DFT results

When the Y-Cu-Al compound Y₂Cu₆Al (space group No. 164) is calculated with PBEsol, the B_0 is 108 GPa.

We ran r2SCAN+rVV10 on TaNb₂MoS₈ (tantalum niobium molybdenum sulfide) (space group No. 187) and found that its density of electronic states g(E) within roughly 0.4 eV on either side of the Fermi level is 0.313 states/eV per atom, its spin polarisation in the vicinity of the Fermi level is -38.45 % and its largest atomic spin magnetic moment is 0.507 μ_B.

When the (0001) surface of MgMn2F6 (space group R-3) (20.3 Å film) is calculated with r2SCAN+rVV10 (remark: doubtful: the cell's symmetry or starting geometry may have kept it from a lower structure), the calculated energy gap is 2.6 eV.

We ran r2SCAN+SOC on Zr-site Ta in Zr-Ni-Cu compound Zr₄NiCu (space group No. 97) (on 1 of 16 sublattice sites) and found that its density of electronic states g(E) within roughly 0.4 eV on either side of the Fermi level is 1.085 states/eV per atom.

We ran r2SCAN+SOC on Ti-site Zr (8-fold site) in Ti₅Ge₃O (space group No. 193) (on 1 of 20 sublattice sites) and found that its density of electronic states g(E) within roughly 0.4 eV on either side of the Fermi level is 0.540 states/eV per atom.

When Br-site Se in vacancy-ordered double perovskite K₂RuBr₆ (on 1 of 24 sublattice sites) is calculated with r2SCAN, the average nearest-neighbor distance at the doped site is 2.206 Å and the per-atom volume change ΔV/V_0 is -0.193 %.

We ran PBEsol on the Ta-W-Cr compound Ta₃W₄Cr (space group No. 123) and found that its cell volume per atom is 16 Å3/atom.

When the (100) surface of ZrSbSe (space group Immm) (3.8 Å film) is calculated with PBEsol (remark: doubtful), the electron work function is 4.0 eV.

We ran r2SCAN on cesium hexabromotungstate(IV) (Cs₂WBr₆) (space group No. 225) and found that its density of electronic states g(E) within roughly 0.2 eV on either side of the Fermi level is 1.383 states/eV per atom.

When the (101̄0) facet of Sc₃AgAl₃Ge₂ (scandium silver aluminum germanide) (space group No. 189) (11.7 Å thick) is calculated with LDA, the density of electronic states g(E) within roughly 0.2 eV on either side of the Fermi level is 0.542 states/eV per atom.

We ran HSE06 on RaAl₂Te₄ (radium aluminum telluride) (space group No. 97) and found that its calculated largest spacing between adjacent energy levels near the Fermi level is 2.401 eV and its calculated energy of the lowest unoccupied state relative to the highest occupied state is 2.401 eV.

When V substituting for Ta in Sr3Ta2O7 (space group I4/mmm) (1 in 4) is calculated with HSE06, the energy of substitution is -2.7 eV.